Computed values

FeSeS [P2_13, #198]
functional: GGA-PBEsol
Hill shear modulus: 130.0 GPa
isotropic Young's modulus in the Voigt–Reuss–Hill (VRH) scheme: 307.9 GPa
C11: 393.5 GPa
C12: 46.84 GPa
C44: 107.1 GPa
VRH Poisson's ratio: 0.184

Cd2Zn3HgS5Te [P1]
functional: Stillinger-Weber (force field)
Hill shear modulus: 31.67 GPa
isotropic Young's modulus in the Voigt–Reuss–Hill (VRH) scheme: 82.70 GPa
maximum zone-centre vibrational frequency of the computational cell: 448.3 cm⁻¹
mixing enthalpy with respect to P3 Cd2Zn4S5Te and P3 Cd2Hg4S5Te: 2.028 meV per atom
VRH Poisson's ratio: 0.306
v_L (polycrystal): 4.611 km/s